Simulation summary

Compound; Symmetry; Case; Method; Remark; Result
Sr2CoN2; I4/mmm; -; r2SCAN and HSE06; -; εs 15.2
pyrochlore Y2Mn2O7; -; -; r2SCAN+U; -; "Y-projected mean phonon frequency 179 1/cm; Mn-projected mean phonon frequency 330 1/cm; O-projected mean phonon frequency 455 1/cm"
barium trisulfide; P-421m; electrons as charge carriers; r2SCAN + SOC; -; "thermopower S with 1e+18 carriers/cm³ at 300 K -517 uV/K; thermopower S with 1e+19 carriers/cm³ at 300 K -320 uV/K; thermopower S with 1e+20 carriers/cm³ at 300 K -141 uV/K; thermopower S with 1e+21 carriers/cm³ at 300 K -54 uV/K"
Ba5Tm8Zn4O21; I4/m; -; DFT-r2SCAN; -; "rms vibrational amplitude of oxygen in the c direction at 298 K 0.080 Å; root-mean-square displacement of oxygen perpendicular to the c axis at 298 K 0.081 Å"
BaSr2Te3; Immm; -; r2SCAN and r2SCAN+rVV10; -; "ion-clamped dielectric constant 5.38; lattice contribution to the static dielectric constant 5.35; real part of the refractive index 2.32; n_max − n_min 0.003; normal-incidence reflectance below the band gap 0.158; high-frequency polarizability α∞ 33.3 Å³ per formula unit"
AuSiAs; C2; evaluated at temperature T = 300 K; DFT-r2SCAN; -; "lattice thermal conductivity κL of an individual 100 nm crystallite along the a axis 7.1 W/m·K; intragrain lattice thermal conductivity along b for a grain size of 100 nm 11 W/m·K; lattice thermal conductivity along the c axis within a single 100 nm grain 12 W/m·K"
CsYCdSe3; Cmcm; electrons; r2SCAN + SOC; -; largest ratio of power factor to scattering time at 300 K with a thermopower of at least 100 μV/K in magnitude 7.4 ×10¹⁰ W/(m K² s)
Cu2Si2As3P; C2; evaluated at temperature T = 600 K; DFT-r2SCAN; "metallic, and in good metals electrons carry most of the heat; the lattice part leaves out scattering by electrons, so may be too high"; "lattice contribution to the thermal conductivity 4.5 W/m·K; isotopically pure lattice thermal conductivity 4.5 W/m·K; polycrystalline lattice thermal conductivity (100 nm grain size) 2.9 W/m·K; lattice contribution to the thermal diffusivity 2.2 mm²/s; constant-volume heat capacity 2.05 MJ/(m³ K); anharmonic phonon linewidth as a percentage of phonon frequency (weighted by heat capacity) 2.6"
CuBe2GaTe4; I-42m; -; DFT-r2SCAN; -; "RMS displacement per Cartesian direction of Te atoms at 0 K 3.7 pm; RMS displacement per Cartesian direction of Te atoms at 300 K 8.9 pm"
RhAsSe; P213; -; DFT-r2SCAN; -; "maximum longitudinal piezoelectric coefficient e33* 0.19 C m⁻²; maximum longitudinal piezoelectric strain coefficient 1.2 pC/N; largest shear piezoelectric modulus d 2.1 pC/N; absolute value of the hydrostatic piezoelectric modulus dh 0.0 pC/N; longitudinal piezoelectric g constant maximised over direction 6.1 mV m/N; maximum k_t² 0.1 %"
Ca2Cu; Pnma; -; DFT-r2SCAN; -; phonon energy at 50% accumulation of the 77 K electrical resistivity 10 meV
Ca4SeS3; P4/mmm; electrons; HSE06 + SOC; -; "thermopower S with 1e+18 carriers/cm³ at 300 K -494 uV/K; thermopower S with 1e+19 carriers/cm³ at 300 K -298 uV/K; thermopower S with 1e+20 carriers/cm³ at 300 K -123 uV/K; thermopower S with 1e+21 carriers/cm³ at 300 K -31 uV/K"
CrMo2Se4S2; Pc; evaluated at temperature T = 300 K; r2SCAN+rVV10; -; "cutoff frequency for 50% of the phonon heat transport 70 1/cm; cutoff frequency for 90% of the phonon heat transport 133 1/cm"
Hg2Cd3SeS4; I-4m2; p-type carriers; r2SCAN + SOC; The undoped crystal's own electrons and holes change the coefficient by 10 μV/K or more up to 10¹⁸ per cm³ at 600 K and up to 10¹⁹ at 900 K, and the second set's often at heavier doping and lower temperature too. Those values, of which some even have their sign reversed, hang on the gap, and on giving electrons and holes the same relaxation time. r2SCAN usually makes a gap too narrow. HSE06 gives these bands a gap of 0.99 eV; "thermopower S with 1e+18 carriers/cm³ at 300 K 578 uV/K; thermopower S with 1e+19 carriers/cm³ at 300 K 382 uV/K; thermopower S with 1e+20 carriers/cm³ at 300 K 198 uV/K; thermopower S with 1e+21 carriers/cm³ at 300 K 46 uV/K"
CoMn2Ti2S8; C2/m; -; DFT-r2SCAN; -; "vibrational free energy at 50 K 40 meV atom⁻¹; vibrational free energy at 100 K 38 meV atom⁻¹; vibrational free energy at 200 K 24 meV atom⁻¹; vibrational free energy at 298 K 0.0 meV atom⁻¹; vibrational free energy at 600 K -115 meV atom⁻¹; vibrational free energy at 1000 K -325 meV atom⁻¹"
polar orthorhombic zirconia; -; -; DFT-r2SCAN; -; "second-order elastic constant C11 357 GPa; second-order elastic constant C12 137 GPa; second-order elastic constant C13 104 GPa; second-order elastic constant C22 389 GPa; second-order elastic constant C23 127 GPa; second-order elastic constant C33 381 GPa"
loellingite iron diarsenide; -; -; r2SCAN + SOC; The undoped crystal's own electrons and holes change the coefficient by 10 μV/K or more up to 10¹⁹ per cm³ at 600 K and up to 10²⁰ at 900 K, and the second set's often at heavier doping and lower temperature too. Those values, of which some even have their sign reversed, hang on the gap, and on giving electrons and holes the same relaxation time. r2SCAN usually makes a gap too narrow. HSE06 gives these bands a gap of 1.29 eV; "undoped thermopower at 300 K with ∇T along a -114 uV/K; undoped thermopower at 600 K with ∇T along a -91 uV/K; undoped thermopower at 900 K with ∇T along a -95 uV/K; intrinsic b-axis thermopower at 300 K 89 uV/K; intrinsic b-axis thermopower at 600 K 71 uV/K; intrinsic b-axis thermopower at 900 K 43 uV/K"
zinc selenate; Cmcm; evaluated at temperature T = 600 K; DFT-r2SCAN; -; "lattice thermal conductivity κL of an individual 100 nm crystallite along the a axis 2.0 W/m·K; intragrain lattice thermal conductivity along b for a grain size of 100 nm 1.5 W/m·K; lattice thermal conductivity along the c axis within a single 100 nm grain 1.4 W/m·K"
sodium hydrosulfide; P21/m; p-type carriers; r2SCAN + SOC; -; "max. power factor/τ (T = 300 K) 29 ×10¹⁰ W/(m K² s); max. power factor/τ (T = 600 K) 62 ×10¹⁰ W/(m K² s); max. power factor/τ (T = 900 K) 80 ×10¹⁰ W/(m K² s)"
Li7TaO6; R3; -; DFT-r2SCAN; signs depend on the cell's orientation; "r22 (electronic contribution) 0.41 pm/V; r33 (electronic contribution) 0.04 pm/V; r51 (electronic contribution) -0.06 pm/V; r11 (electronic contribution) 0.05 pm/V; r41 (electronic contribution) 0.00 pm/V; r13 (electronic contribution) -0.07 pm/V"
BaCrAsO6; P312; -; r2SCAN+U; -; "Ba-projected mean phonon frequency 90 1/cm; Cr-projected mean phonon frequency 359 1/cm; As-projected mean phonon frequency 288 1/cm; O-projected mean phonon frequency 462 1/cm"
TiNiGe; Pnma; -; HSE06 + SOC; -; "σcc/τ at zero doping and T = 300 K 15 ×10¹⁸ per Ω m s; σcc/τ at zero doping and T = 600 K 20 ×10¹⁸ per Ω m s; σcc/τ at zero doping and T = 900 K 26 ×10¹⁸ per Ω m s"
Ag2TeSe; Cm; -; r2SCAN + SOC; The undoped crystal's own electrons and holes change the coefficient by 10 μV/K or more up to 10²¹ per cm³ at 300 K, up to 10²¹ at 600 K and up to 10²¹ at 900 K, and the second set's often at heavier doping and lower temperature too. Those values, of which some even have their sign reversed, hang on the overlap, and on giving electrons and holes the same relaxation time. r2SCAN can close a real gap. HSE06 gives these bands no gap; "intrinsic S(300 K) along the σ_max axis -26 uV/K; intrinsic S(600 K) along the σ_max axis -51 uV/K; intrinsic S(900 K) along the σ_max axis -72 uV/K; intrinsic thermopower along the second most conductive direction at 300 K 12 uV/K; intrinsic thermopower along the second most conductive direction at 600 K 24 uV/K; intrinsic thermopower along the second most conductive direction at 900 K 37 uV/K"
Sr3B2N4; Pm-3m; holes; HSE06 + SOC; -; "max. power factor/τ (T = 300 K) 10 ×10¹⁰ W/(m K² s); max. power factor/τ (T = 600 K) 25 ×10¹⁰ W/(m K² s); max. power factor/τ (T = 900 K) 35 ×10¹⁰ W/(m K² s)"